Simulation summary

r2SCAN + a wind-force scattering model run on Ru in No. 194, vacancy-mediated jump of one Ga solute atom into an adjacent vacant Ru site, jump distance 2.64 Å, fractional displacement (0.33, 0.67, 0.5) (remark: this method missed its lab check; its sign is often wrong in transition metals) finished: electron-wind coefficient K, the wind's effective charge times the resistivity (negative if pushed along the electron flow) (current along the jump) = 68 μΩ cm, electron-wind coefficient K, the wind's effective charge times the resistivity (negative if pushed along the electron flow) (current along c) = 79 μΩ cm, electron-wind coefficient K, the wind's effective charge times the resistivity (negative if pushed along the electron flow) (current across c) = 47 μΩ cm